Simulation summary

compound & symmetry & case & theory & remark & result \\
\hline
the reaction CH2OH* → CH2* + OH* on Al/Ni-terminated NiAl(110) & - & - & rev-vdW-DF2 & this method missed its lab check & intrinsic activation energy of the surface step, from the adsorbed reactant 0.51 eV \\
a shorted capacitor of polar (Pca21) Hf0.5Zr0.5O2 (001) between Nb(110) electrodes & - & 8 cation planes thick, ordered alloy, bcc Nb strained to fit the film, abrupt single-domain model, polarization counted from cubic fluorite, planes counted from the interface that the polarization points away from & r2SCAN+rVV10 & not checked against measurements & cation ⟨q$_{Bader}$⟩ in cation layer 1 2.35 e; cation ⟨q$_{Bader}$⟩ in cation layer 2 2.67 e; cation ⟨q$_{Bader}$⟩ in cation layer 3 2.67 e; cation ⟨q$_{Bader}$⟩ in cation layer 4 2.67 e; cation ⟨q$_{Bader}$⟩ in cation layer 5 2.67 e; cation ⟨q$_{Bader}$⟩ in cation layer 6 2.67 e \\
reaction Co(Cp)* + H* → Co* + CpH* on Co/Si-terminated CoSi(100) & - & - & RPBE//rev-vdW-DF2 & the saddle is only one stage's, and another may be higher; DFT didn't follow the whole path & activation energy E$_{a}$ (reference: reactants adsorbed separately) 3.12 eV \\
the (201)[010] symmetric tilt grain boundary in C11b WSi2 & - & - & r2SCAN + Landauer transport & this method missed its lab check on pure metals' clean boundaries; a lower structure may exist; sensitive to the cell, as the crystal has few channels; may not be converged & RA 5.93 fΩ m²; 1 − T̄ (T̄ = mean electron transmission probability) 44.8 %; Landauer–Büttiker conductance per unit area 0.07552 ×10¹⁵ S/m² \\
amorphous multicomponent oxide with In, Ga and Zn cations in a mole ratio of 3:1:1 & - & O atom (bonded to 2 In and 1 Zn; 3.91 Å from the defect) at an O vacancy holding one H (charge +1; as H on metal; the missing O was bonded to 1 In and 3 Zn; nearest metals Zn at 2.0 Å, Zn at 2.1 Å, Zn at 2.4 Å, In at 2.5 Å and In at 3.0 Å) & LAK on r2SCAN geometries & such values missed their lab check; a learned potential made the glass & ¹⁷O quadrupole coupling C_Q (eQV_zz/h) 4.32 MHz \\
GaInO$_{4}$Zn & #10 & Fe atom occupying a Ga lattice site, with its cations ordered, in its lowest form at each charge & DFT-HSE06 & the supercell may bias an open shell's anisotropy; not checked against measurements & ΔE^f (q = +1, E$_{F}$ = E$_{v}$, hydrostatic, ΔV/V$_{0}$ = -1.5%) 9 meV; ΔE^f (q = +1, E$_{F}$ = E$_{v}$, hydrostatic, ΔV/V$_{0}$ = +1.5%) -10 meV; E$_{form}$(ε$_{biax}$ = -2%) − E$_{form}$(ε$_{biax}$ = 0), (001) plane, q = +1, E$_{F}$ = E$_{V}$ 6 meV; E$_{form}$(ε$_{biax}$ = +2%) − E$_{form}$(ε$_{biax}$ = 0), (001) plane, q = +1, E$_{F}$ = E$_{V}$ -15 meV; strain-induced shift in formation energy for charge state q = +1 with E$_{F}$ at the valence band maximum, uniaxial stress along [100], ε = -1% 15 meV; strain-induced shift in formation energy for charge state q = +1 with E$_{F}$ at the valence band maximum, uniaxial stress along [100], ε = +1% -16 meV \\
TiN(100) (clean surface) & - & reaction [C6H13S]* + MoO2Cl2 → Cl* + [C6H13S]MoO2Cl at a full inhibitor layer of hexanethiol (bound by HexSH → C6H13S* + ½ H2; 5.6 per nm²), 1.78 nm² cell & optB88-vdW//r2SCAN+rVV10 & not checked against measurements; other bonds change too & reaction energy from the separated reactants to the separated products 1.43 eV \\
Rh & Fm-3m & free-standing 0.27 nm thick (110) film, 2 atomic layers & DFT-r2SCAN & this method missed its lab check on elements' work functions & workfunction ϕ 5.11 eV \\
dissociative attachment process e + RuBr$_{2}$(CO)$_{4}$ → Br⁻ + RuBr(CO)$_{4}$ in the gas phase & - & - & B2GP-PLYP-D3(BJ)//ωB97X-D3(BJ) & not checked against measurements & thermodynamic threshold energy at 0 K -0.57 eV \\
gas-phase reaction Ru(acnac)3 → Ru(acnac)2 + acnac & - & acnac: 4-methylamino-3-penten-2-onato & ωB97M(2)//PBE0-D3(BJ) & not checked against measurements & bond dissociation enthalpy (BDE) at 298 K 354.0 kJ/mol \\
reaction Ir(Cp)* → Ir* + (Cp)* on Si-terminated IrSi(011) (axes b < a < c) & - & - & rev-vdW-DF2 & this method missed its lab check; a much lower path may exist; DFT didn't follow the whole path & intrinsic activation energy of the surface step, from the adsorbed reactant 1.87 eV \\
added Rh atom in a-HfO$_{2}$ & - & charge +1, mean over cells & DFT-r2SCAN & a learned potential made the glass; an electronic state is unsure & Bader charge of Rh at the transition state of migration 0.47 e; net spin moment at the migration saddle point 0.5 μB; minimum Rh–neighbour separation at the saddle point of the migration path 1.98 angstrom; host strain energy at the saddle point of the hop 2.33 eV \\
16-cation-layer rutile (P42/mnm) SnO$_{2}$(001) slab in vacuum & - & bare & r2SCAN+rVV10 & not checked against measurements & average surface M–O_2c bond length 2.04 angstrom; average Bader charge of 2-fold coordinated surface O -1.17 e \\
mono-H-terminated Si(100)-(2×1) (one H bonded to each dimer atom) & - & etch step (*Ge)2(*SiH)SiF + HF(g) + H2O(g) → (*Ge)2SiF2 + *SiH2 + H2O(g) (HF breaking the Si-Si dimer bond, with H2O as the proton's relay; Ge in place of two of the site's Si neighbours), 1.18 nm² cell & HSE06-D3(BJ)//r2SCAN+rVV10 & not checked against measurements & coadsorption energy of the two molecules before reaction (negative = bound) -0.73 eV; reaction energy from the separated reactants to the separated products -1.38 eV; reaction energy before product desorption, relative to the separated reactants -1.59 eV; reaction energy of the product desorption step 0.20 eV \\
gas-phase reaction GeCl2(NH2)2 → GeCl(NH2)2 + Cl & - & - & a collision-limit estimate on ωB97M-V//PBE0-D3(BJ) & not checked against measurements & upper bound on log10(k∞/s⁻¹) at 200 °C -26.7; upper bound on log10(k∞/s⁻¹) at 300 °C -19.0; upper bound on log10(k∞/s⁻¹) at 400 °C -13.6 \\
amorphous multicomponent oxide with In, Ga and Zn cations in a mole ratio of 2:3:1 & - & O atom (bonded to 1 In and 2 Ga; 3.41 Å from the defect) at interstitial H (charge -1; as a hydroxyl; nearest metals Ga at 2.5 Å, Ga at 2.7 Å, In at 2.8 Å, In at 3.0 Å and Ga at 3.2 Å) & DFT-r2SCAN & not checked against measurements; a learned potential made the glass; it may ionize in a larger cell; metals trap two of the electrons, and in HSE06 such forms are almost never as stable as charge +1; without the cell's charged background, about 0.2 eV higher per unit of positive charge; with the core hole its sign may differ & O 1s BE shift (initial state only) vs. mean O BE of the defect-free film -0.09 eV; initial-state ΔBE(O 1s) vs. the same atom without the defect -0.19 eV \\